Calculated properties

formula	space group	theory	lattice constant a [Å]	lattice constant c [Å]
In13ReSe14	R3	r2SCAN+rVV10	10.59	25.17